According to PBEsol, NbVAu2 [P4/mmm, tetragonal] has a bulk elastic modulus of 199 GPa.

According to RPA@r2SCAN, Na2SiTeO6 [R3] has an E_f of -2.03 eV per atom.

At the PET-MAD-S 1.6 (machine-learned potential) level, Sc2N [P63mc, hexagonal] shows an elastic stiffness constant C44 of 29.51 GPa, a Poisson's ratio from the Hill-averaged bulk and shear moduli of 0.234, a longitudinal sound velocity v_l (polycrystalline) of 6.850 km/s, a transverse sound velocity v_t of the polycrystalline aggregate of 4.034 km/s and a Debye temperature from elastic wave velocities of 529.5 K.

At the r2SCAN+SOC level, HfV3 [Fm-3m, cubic] shows a D(E) averaged from about 0.2 eV below to about 0.2 eV above E_F of 1.604 states/eV per atom and a Fermi velocity averaged over the Fermi surface of 3.446 10⁵ m/s.

According to SevenNet-l3i5+D3(BJ) (machine-learned potential), CaSn2N2 [R-3m] (remark: doubtful: it relaxed to a cell whose proportions differ from the given one's by over 8%) has a volume per atom of 16.1 Å3/atom.

At the HSE12s level, BaCuGe3 [I4mm, tetragonal] shows a theoretical bandgap of 0.00 eV.

At the r²SCAN level, YLuPSbO8 [I-4m2, tetragonal] shows an E_f of -2.84 eV per atom.

According to PBEsol, MnPdCuGe2 [I-4m2] has a net magnetic moment μ of 0.71 μ_B/atom.

According to TM, Ag3WO3F3 [R3, rhombohedral] has an E_f of -1.47 eV per atom.

At the PBEsol level, W2Ru2CN [Pm, monoclinic] shows a frequency of the lowest Γ-point optical mode (negative values denote imaginary frequencies) of 112.4 1/cm, a λ_e-ph of 0.449 and an electronic mean free path at T = 300 K of 3.710 nm.

According to r2SCANh, CsKAs2O4 [C2, monoclinic] has a theoretical bandgap of 3.81 eV.

According to GLLB-SC, Tl2ZrBr6 [C2/m] has a theoretical smallest valence-to-conduction band gap at the same k-point of 4.618 eV.

According to PET-OMat-S (machine-learned potential), Na2ScInCl6 [R3, rhombohedral] has a frequency of the lowest Γ-point optical mode (negative values denote imaginary frequencies) of 43.77 1/cm.

At the HSE06 level, TiAgCuSn [F-43m] shows a D(E) averaged from about 0.2 eV below to about 0.2 eV above E_F of 0.422 states/eV per atom and a Fermi velocity averaged over the Fermi surface of 5.391 10⁵ m/s.

At the r²SCAN level, HfSc3Ga4Sb4 [I4mm, tetragonal] (keeping the HfTi3Ga4Sb4 lattice) shows a frequency of the lowest Γ-point optical mode (negative values denote imaginary frequencies) of 63.36 1/cm.

According to HSE06, Ti4ZnCoN2 [Amm2] (+1.2% biaxial strain in the (010) plane) has a theoretical bandgap of 0.00 eV.

According to HSE06, LaHfAs [P4/nmm, tetragonal] has an elastic stiffness constant C33 of 143.6 GPa, an elastic stiffness constant C44 of 36.07 GPa, a Poisson's ratio from the Hill-averaged bulk and shear moduli of 0.288, a longitudinal sound velocity v_l (polycrystalline) of 3.983 km/s, a transverse sound velocity v_t of the polycrystalline aggregate of 2.173 km/s and a Debye temperature from elastic wave velocities of 248.7 K.

At the PBEsol level, Pt5Au [P4/mmm, tetragonal] shows a volume per atom of 15.3 Å3/atom.

At the r²SCAN level, BeZnGe2As4 [I-4, tetragonal] shows a volume per atom of 21.1 Å3/atom.

At the SevenNet-0 (machine-learned potential) level, Sc3CoPd2 [P4/mmm] shows a bulk elastic modulus of 117 GPa.

At the HSE06 level, CdBeSe2 [I-42d, tetragonal] shows a theoretical smallest valence-to-conduction band gap at the same k-point of 2.790 eV.

At the AM05 level, Ti2GaSb3 [P-4m2] shows a D(E) averaged from about 0.2 eV below to about 0.2 eV above E_F of 0.480 states/eV per atom.

According to mBJ, Ca6Se3TeS2 [C2/m, monoclinic] (remark: doubtful) has an electron effective mass of 0.47 m_e.

At the LDA level, CuIn [P63/mmc, hexagonal] shows a volume per atom of 17.4 Å3/atom.